Simulation summary

According to MS-B86bl, orthorhombic MgTi2O4 [Cmcm] (+3% biaxial (001) strain at constant perpendicular cell length) has a density of states within about 0.4 eV of the Fermi energy of 0.459 states/eV per atom.
According to r²SCAN, hexagonal Pd5AuSn3 [P6_3/mcm] (at a pressure of 2.5 GPa) has a density of states within about 0.4 eV of the Fermi energy of 0.310 states/eV per atom.
At the r²SCAN level, triclinic AgAuGa2Te8 [P-1] shows a density of states within about 0.4 eV of the Fermi energy of 0.478 states/eV per atom.
According to AM05, tetragonal La3Ni2O6 [I4/mmm] has a density of states within about 0.4 eV of the Fermi energy of 0.665 states/eV per atom.